Computed values

[B2GP-PLYP-D3(BJ)//ωB97X-D3(BJ)] gas-phase reaction e + IrOF → IrF + O⁺ + 2e (remark: not checked against measurements; includes a large, rough spin-orbit shift): thermochemical reaction threshold ΔE(0 K) = 19.81 eV
[r2SCAN-D4//ωB97X-D3(BJ)] gas-phase dissociative ionization e⁻ + W(tBu)F5 → W(tBu)F4 + F⁺ + 2 e⁻ (remark: not checked against measurements): thermochemical reaction threshold ΔE(0 K) = 22.11 eV